Computed values

Calculations on the recoil ejection of O from the surface of fluorinated bixbyite In2O3(111), with 10.1 F per nm² (kick along the outward normal to the O atom, which has 3 O-In bonds to the surface and lies 1.27 Å below the highest atom, 1.78 nm² cell at 0 K, one trajectory after a recoil of 7.199 eV) with r²SCAN molecular dynamics yield a highest force resisting the escape of O from the surface of 4.92 eV/Å, an O rise at F_max of 1.15 angstrom, an outgoing angle θ_out measured from the normal as the O gets clear of the surface of 35 degrees, an E_kin,∥(O) on clearing the surface of 0.15 eV, a substrate kinetic energy as the oxygen atom escapes from the surface of 0.22 eV and a max. displacement in the slab as the O gets clear of 0.21 angstrom.